Task: estimate the r2SCAN on HSE06 geometries result for P on Si's site next to Sc on Si's site in 4H-SiC in P63mc (4H polytype, charge +1, spin 1/2, on the quasi-cubic site of Si and the quasi-cubic site of Si, about C1 symmetry, nucleus: C with 4 Si at 1.87 to 1.90 Å, 2.81 Å from the atom with the most spin) (remark: in a test radical the isotropic part was over 25% off the all-electron value).
Answer: isotropic ¹³C hyperfine coupling constant 14.9 MHz and b(¹³C) (where A∥ = a + 2b) 7.36 MHz

Task: estimate the PBEsol on HSE06 geometries result for Na on C's site in C in Fd-3m (charge -1, spin 1, about C2v symmetry, nucleus: C with 3 C at 1.47 to 1.48 Å and 1 Na at 1.87 Å, with the most spin, mean of 2 alike) (remark: not a gapped ground state in this method).
Answer: isotropic ¹³C hyperfine coupling constant 18.7 MHz, b(¹³C) (where A∥ = a + 2b) 25.5 MHz and Voronoi spin population of the atom 0.405 electrons

Q: What does PBEsol on HSE06 geometries give for C on O's site next to C on O's site in HfO2 in Pca21 (charge -1, spin 1/2, on the O site with 4 Hf at a mean 2.18 Å and the O site with 4 Hf at a mean 2.18 Å, about C1 symmetry, nucleus: C with 1 C at 1.48 Å and 4 Hf at 2.18 to 2.52 Å, part of the defect and with the most spin) (remark: the electron may be partly the host's own)?
A: The isotropic ¹³C hyperfine coupling constant is 21.2 MHz, the b(¹³C) (where A∥ = a + 2b) is 32.7 MHz and the Voronoi spin population of the atom is 0.365 electrons.

Q: What does DFT-HSE06 give for C on O's site next to Si on Zr's site in monoclinic ZrO2 in P21/c (charge +1, spin 1/2, on the O site with 4 Zr at a mean 2.21 Å, about C1 symmetry, nucleus: C with 1 O at 1.43 Å, 1 Si at 1.86 Å and 2 Zr at 2.38 to 2.79 Å, part of the defect and with the most spin) (remark: this charge is never the stable one)?
A: The isotropic ¹³C hyperfine coupling constant is 101 MHz, the b(¹³C) (where A∥ = a + 2b) is 67.7 MHz, the Voronoi spin population of the atom is 0.727 electrons, the s-projected spin magnetization within the atom's PAW sphere is 0.027 electrons and the p-orbital spin population in the atom's PAW sphere is 0.364 electrons.

Task: estimate the r2SCAN on HSE06 geometries result for the C_{O}-F_{O} associate in hafnium zirconate (HfZrO₄) in Pc, monoclinic (polar orthorhombic phase, Hf and Zr in alternate (001) planes, charge -2, spin 1/2, on the O site with 1 Hf and 2 Zr at a mean 2.11 Å and the O site with 2 Hf and 2 Zr at a mean 2.19 Å, about C1 symmetry, nucleus: C with 2 Zr at 2.09 to 2.15 Å and 2 Hf at 2.12 to 2.14 Å, part of the defect, 4.67 Å from the atom with the most spin) (remark: in a test radical the isotropic part was over 25% off the all-electron value).
Answer: isotropic ¹³C hyperfine coupling constant -0.07 MHz and b(¹³C) (where A∥ = a + 2b) 0.13 MHz

Task: estimate the DD-PBE0 on HSE06 geometries result for the C_{Al}-Ge_{Al} associate in sapphire (aluminum(III) oxide) (charge -1, spin 1/2, about C3 symmetry, nucleus: C with 3 O at 1.41 Å and 1 Ge at 1.91 Å, part of the defect, 1.91 Å from the atom with the most spin) (remark: this charge is never the stable one).
Answer: isotropic ¹³C hyperfine coupling constant 24.3 MHz, b(¹³C) (where A∥ = a + 2b) 3.60 MHz and Voronoi spin population of the atom 0.024 electrons

Task: estimate the PBEsol on HSE06 geometries result for the C_{B}-C_{N} associate in h-boron nitride (at the measured lattice, charge -1, spin 1/2, about C2v symmetry, nucleus: C with 1 C at 1.40 Å and 2 B at 1.48 Å, part of the defect, 1.4 Å from the atom with the most spin).
Answer: isotropic ¹³C hyperfine coupling constant -16.1 MHz, b(¹³C) (where A∥ = a + 2b) 0.26 MHz and Voronoi spin population of the atom 0.022 electrons